Compound & Symmetry & Case & Theory & Remark & Result \\
\hline
LaZn2GaAl & Imm2 & (010) surface, 10.5 Å film & HSE06 & - & density of states N(E) averaged over approximately E$_{F}$ ± 0.2 eV 0.454 states/eV per atom \\
BiSF & Pnma & sheet, 2 layers & r2SCAN+D3(BJ) & - & conduction-band effective mass 0.35 m₀ \\
MgZrGa$_{6}$ intermetallic & #123 & substitutional Hg impurity at the Ga site (HgGa) (site 2 of 2), 1 out of 24 & WC & - & density of states N(E) averaged over approximately E$_{F}$ ± 0.4 eV 0.376 states/eV per atom \\
1T-titanium(IV) selenide & #164 & substitutional Cd impurity at the Ti site (CdTi), 1 out of 9 & rVV10 & - & ΔE$_{sub}$ 3.48 eV \\
AsRhS & #198 & - & r2SCAN+D3(BJ) & - & atomic volume 16.1 Å^3/atom \\
K4Ag2SbBi & Amm2 & neutral Sb vacancy, 32-atom cell & optB88-vdW & doubtful & calculated largest gap near E$_{F}$ 0.641 eV \\
Ag$_{5}$Al$_{7}$ intermetallic & #10 & substitutional Si impurity at the Al site (SiAl) (next to 7 Ag and 5 Al), 1 out of 14 & LDA & - & density of states N(E) averaged over approximately E$_{F}$ ± 0.4 eV 0.321 states/eV per atom \\
Fe$_{5}$Co$_{3}$B$_{8}$ (iron cobalt boride) & #25 & - & SevenNet-l3i5 (machine-learned potential) & - & ΔE$_{f}$ -0.42 eV/atom \\
PbCdSn2Se3S & Cm & - & PET-MAD-S 1.6 (machine-learned potential) & - & atomic volume 26.5 Å^3/atom \\
Mo$_{3}$PbO$_{8}$ (molybdenum lead oxide) & #71 & - & SevenNet-l3i5 (machine-learned potential) & - & G$_{H}$ 54.26 GPa; VRH Young's modulus 139.7 GPa; frequency of the highest optical mode at Γ in the computed cell 615.2 cm-1; isotropic Poisson ratio (VRH) 0.287; longitudinal wave speed c$_{L}$ in a polycrystal 5.255 km/s; v$_{t}$ (polycrystal) 2.872 km/s \\
VNbW2O10 & P4mm & neutral V-on-W antisite, 28-atom cell & TM & doubtful: the moment doesn't fit the electron count, so bands are partly filled on this k-mesh & total spin magnetic moment of the cell 1.105 μB; maximum atom-resolved spin moment 0.794 μB \\
strontium dioxide (SrO$_{2}$) & - & thin (100)-oriented layer, ~10 Å thick & HSE06 & - & calculated minimum direct band gap 4.036 eV \\
Ba$_{3}$Pt$_{7}$Ga$_{2}$ intermetallic & #12 & (100) surface, 4.6 Å slab & r²SCAN & - & mean distance to the closest neighbouring atom 2.688 Å; separation of the film's two opposite outermost atomic planes 3.502 Å; min. internuclear distance 2.434 Å \\
MgCuSi (magnesium copper silicide) & #157 & neutral Cu-on-Si antisite (CuSi) (next to 6 Cu and 3 Mg), pure-element reservoirs, 27-atom supercell & PET-OMat-S (machine-learned potential) & - & ΔE$_{f}$ 0.00 eV \\
KAsSeO6 & P312 & (11-20) surface, 4.8 Å film & r²SCAN & - & electron affinity 3.68 eV \\
ordered HfS$_{1.2}$Se$_{0.4}$Te$_{0.4}$ & #8 & neutral Te vacancy (VTe) (site 1 of 2), 30-site supercell & r2SCAN+D3(BJ) & - & mean radial displacement of the defect's first coordination shell (positive outward) 0.280 Å; maximum host-atom displacement Δr$_{max}$ 0.330 Å \\
V$_{5}$RuGe$_{2}$ (vanadium ruthenium germanide) & #115 & substitutional Pd impurity at the Ru site (Pd$_\text{Ru}$), 1 out of 4 & r²SCAN & - & density of states N(E) averaged over approximately E$_{F}$ ± 0.4 eV 0.622 states/eV per atom \\
Sr$_{2}$Au$_{4}$InSn$_{3}$ intermetallic & #115 & substitutional Al impurity at the In site (AlIn), 1 out of 4 & PBEsol & - & density of states N(E) averaged over approximately E$_{F}$ ± 0.4 eV 0.391 states/eV per atom \\
Ba$_{3}$MgLa$_{3}$Se$_{8}$ (barium magnesium lanthanum selenide) & #166 & neutral Se vacancy (VSe) (5-fold site), pure-element reservoirs, 30-atom supercell & AM05 & doubtful: it includes the strain energy of another functional's geometry & ΔE$_{f}$ 4.74 eV \\
discandium trisulfide (Sc$_{2}$S$_{3}$) & - & two-dimensional (2D) nanosheet & HSEsol & - & electron affinity 4.83 eV \\
AgCrTiS4 & I212121 & Ta substituting for Ti, 1 in 4 & PBEsol+DMFT & - & max. long-lived d moment (PM state) 3.163 μB; largest instantaneous d-shell moment m$_{inst}$ 3.373 μB \\
Ti$_{8}$C$_{5}$ (titanium carbide) & #166 & substitutional Rh impurity at the Ti site (RhTi) (3-fold site), 1 out of 16 & MS1 & - & density of states N(E) averaged over approximately E$_{F}$ ± 0.4 eV 0.497 states/eV per atom \\
Sb$_{2}$Se$_{2}$Te$_{3}$ & #8 & - & rev-vdW-DF2 & - & density 5.653 g cm⁻³; lattice constant b 4.037 Å \\
BaWN$_{3}$ (barium tungsten nitride) & #12 & substitutional P impurity at the N site (PN) (next to 1 N), 1 out of 18 & evGW0@r2SCAN & - & calculated largest gap near E$_{F}$ 2.016 eV; calculated occupied-unoccupied gap 2.016 eV \\
OsAl intermetallic & - & thin (110)-oriented layer, thickness ≈ 11 Å, Ir substituted for the outermost Os & HSE06 & - & calculated bandgap 0.00 eV \\
NbSe$_{5}$Te$_{3}$W$_{3}$ & #156 & - & r²SCAN & - & density of states N(E) averaged over approximately E$_{F}$ ± 0.4 eV 0.252 states/eV per atom \\
YAuO$_{2}$ (yttrium gold oxide) & #166 & - & MACE-MPA-0 (machine-learned potential) & - & G$_{H}$ 33.91 GPa; VRH Young's modulus 92.83 GPa; elastic tensor component C$_{11}$ 175.5 GPa; elastic tensor component C$_{12}$ 79.05 GPa; elastic tensor component C$_{13}$ 83.16 GPa; elastic tensor component C$_{33}$ 226.4 GPa \\
Ti3Ni4Ge4 & Immm & - & MACE-MPA-0 (machine-learned potential) & - & B$_{0}$ 156 GPa \\
stibnite (diantimony trisulfide) & - & substitutional Zn impurity at the Sb site (ZnSb) (5-fold site), 1 out of 16 & vdW-DF-cx & doubtful: it includes the strain energy of another functional's geometry & ΔE$_{sub}$ 0.52 eV \\
Mg4SiGe & P4/mmm & - & GW (G0W0 from HSE06) & - & calculated bandgap 0.50 eV \\
HfRh$_{2}$Zn intermetallic & #225 & neutral Rh-on-Hf antisite (RhHf), pure-element reservoirs, 32-atom supercell & r²SCAN & - & ΔE$_{f}$ 3.15 eV \\
Sc3Pt3CuGe2 & P-62m & (10-10) surface, 22.7 Å film & r2SCAN+SOC & - & density of states N(E) averaged over approximately E$_{F}$ ± 0.2 eV 0.529 states/eV per atom \\